DFT results

crystal, symmetry, theory, superconducting T_c within the isotropic approximation to Eliashberg theory [K]
TiCrAs (titanium chromium arsenide), No. 189, isotropic Eliashberg theory in PBEsol, 0.0